First-principles data

| formula | space group | case | functional | remark | result |
|---|---|---|---|---|---|
| bare Cu(111) | - | AlCl3 adsorbed on a full inhibitor layer of butanethiol (bound by BuSH → C4H9S* + ½ H2; 6.1 per nm²), less one molecule per cell,, 1.48 nm² cell | transition-state theory on optB88-vdW//r²SCAN+rVV10 | not checked against measurements; the adsorbed precursor has a lower state, perhaps behind a barrier; with estimated vibrations | Arrhenius E_des for intact molecular desorption at 250 °C 0.54 eV; log10 of the rate constant for non-dissociative desorption in s⁻¹ at 150 °C 9.6; log10 of the rate constant for non-dissociative desorption in s⁻¹ at 250 °C 10.9; log10 of the rate constant for non-dissociative desorption in s⁻¹ at 350 °C 11.7 |
| MgO | Fm-3m | P on O's site, net spin 1 μB at charge 0 and 0 μB at charge -1 | DD-r²SCAN | such values missed their lab check | PL FWHM (0 K, electron capture, initial charge 0) 0.67 eV |
| interstitial oxygen in amorphous indium gallium oxide (In:Ga = 2:1) | - | at a site where it rests at charge 0 as a peroxide ion, with O bonded to In at 2.18 Å, In at 2.23 Å, In at 2.26 Å, and O bonded to In at 2.17 Å, In at 2.43 Å, In at 2.56 Å, Fermi level at the conduction band minimum, against ½O2 | HSE06 hybrid DFT | a learned potential made the glass; not checked against measurements, and a related check on crystals missed; a single hole may be bound too weakly; one site in one model | defect formation energy E^f[X^q] for q = -1 0.85 eV |
| amorphous In-Ga oxide (In:Ga = 1:2) | - | In atom (neighbours O at 2.07, 2.10, 2.16, 2.21, 2.41 and 2.47 Å; nearest metal Ga at 2.88 Å; 4.02 Å from the defect) at an O vacancy (charge +1; the missing O was bonded to 1 In and 2 Ga; nearest metals Ga at 1.7 Å, In at 2.1 Å, Ga at 2.5 Å, In at 3.1 Å and Ga at 3.6 Å) | HSE06 on r²SCAN geometries | not checked against measurements; a learned potential made the glass; this method's Ga and In couplings were 30 to 70% too small in two measured radicals; the isotropic part lacks core polarization; this form is never the stable one in HSE06 | ¹¹⁵In isotropic hyperfine coupling constant 106 MHz; principal hyperfine parameter Aii of ¹¹⁵In (smallest in magnitude) 104 MHz; A_mid(¹¹⁵In) (hyperfine principal value of intermediate magnitude) 104 MHz; largest-magnitude eigenvalue of the In-115 hyperfine matrix 110 MHz |
| reaction C2H6* → C2H5* + H* on Si-terminated ZrSi2(021) (axes c < a < b) | - | - | rev-vdW-DF2 | not checked against measurements | reaction energy with each species adsorbed separately -0.79 eV |
| amorphous InGaZnO4 | - | Zn atom (neighbours O at 1.91, 1.93, 2.09, 2.14 and 2.35 Å; nearest metal In at 2.96 Å; 2.59 Å from the defect) at interstitial H (charge +1; as a hydroxyl; nearest metals Zn at 2.4 Å, Zn at 2.5 Å, Zn at 2.6 Å, In at 2.7 Å and Zn at 2.9 Å) | LAK ΔSCF on r²SCAN geometries | not checked against measurements; a learned potential made the glass; includes a lasting rearrangement of the glass; without the cell's charged background, about 0.2 eV higher per unit of positive charge | Zn 2p core-level binding energy shift relative to the Zn average in the defect-free film -0.37 eV |
| bare NiAl(110) | - | surface Al atom (bonded to 6 Ni and 4 Al, and to C of the adsorbate; level with the adsorbate-free surface's top heavy atom) beside reacted GaMe3 (split into C2H6Ga (on Ni) and CH3 (on Al and Ni)), coverage 1.08 per nm² | RPBE ΔSCF on r²SCAN+rVV10 geometries | its lab check passed, but had no case like this; its calibration, in a metal, may not carry over; other products may be lower | Al 2p3/2 core-level binding energy relative to EF (calibrated against one experimental peak) 72.72 eV |
| HI adsorbed on Mo(110) precovered with 6.2 Br per nm² | - | 1.12 nm² cell | rev-vdW-DF2 | - | closest I(ads)–Mo(surf) contact 2.80 angstrom; intramolecular I–H bond length of the adsorbed species 1.72 angstrom |
| ruthenium | P63/mmc, no. 194 | free-standing 0.68 nm thick (11-20) film, number of atomic layers N = 5 | PBEsol on rescaled r²SCAN geometries | functionals differ widely on its moments | g(EF), electronic density of states per atom at the Fermi level 1.40 states/(eV atom) |
| alpha-quartz silica | - | Fe on the Si site (Fe_Si), charge -2, spin 2, about C2 symmetry, nucleus: Si with 4 O at 1.56 to 1.65 Å, 3.11 Å from the atom with the most spin, mean of 2 alike | HSE06 hybrid DFT | - | spin density integrated over the atom's Voronoi cell 0.008 electrons; PAW-sphere s spin population of the atom 0.002 electrons; spin-up minus spin-down p occupation in the atom's PAW sphere 0.003 electrons; d contribution to the site's PAW-sphere spin magnetisation 0.003 electrons |
| CuAu-I GaAlAs2 | - | Cu on the Al site (Cu_Al), alloy with ordered site occupancies | DD-RSH-CAM | may be too deep; this method missed its lab check on levels | zero-phonon line for electron capture in charge state -1 0.72 eV; lattice reorganization energy λ (e⁻ capture, initial q = -1) 0.14 eV; mean energy of the phonons coupled to electron capture by a center of charge -1 26 meV; lower limit on the Huang–Rhys factor for electron capture by a center of charge -1 5.5; classical barrier for nonradiative electron capture in the -1 charge state 0.59 eV; photoluminescence peak energy for radiative recombination of a conduction-band electron with the defect in charge state -1 0.58 eV |
| the gas-phase dissociative ionization e⁻ + ZrCl3(SMe) → ZrCl2(SMe) + Cl⁺ + 2 e⁻ | - | - | ωB97M-V//ωB97X-D3(BJ) | not checked against measurements | thermodynamic threshold energy at 0 K 17.95 eV |
| reaction Te(SH)(g) + e⁻ → Te⁺(g) + SH(g) + 2e⁻ | - | - | ωB97M-V//ωB97X-D3(BJ) | not checked against measurements | thermodynamic threshold energy at 0 K 11.26 eV |
| diamond cubic Si | Fd-3m | C on Si's site next to interstitial N, charge +1, Cs symmetry, atom: the defect's C, with 4 Si as neighbours | r2SCAN meta-GGA | - | highest single-atom vibrational wavenumber with all other atoms frozen 660 cm⁻¹; ν̃_E (intermediate-stiffness axis, all other atoms fixed) 529 cm⁻¹; single-atom vibrational frequency in the softest direction with all other atoms frozen 505 cm⁻¹ |
| CH3C* dissociation to CH2C* + H* at the (211) surface of iridium | - | - | optB88-vdW//rev-vdW-DF2 | not checked against measurements | reaction energy with each species adsorbed separately -0.09 eV |
| the L12 Al3Sc(111) / C11b MoSi2(110) junction | - | listed from the bottom up, matched at 4:7 surface cells, strained by up to 1.8%, each crystal's close-packed rows turned from the last one's by 10° | DFT (PBEsol) | the same calculation in r2SCAN missed its lab check; an idealized interface | interfacial work of adhesion between the Al3Sc underlayer and the MoSi2 overlayer 2.65 J m⁻² |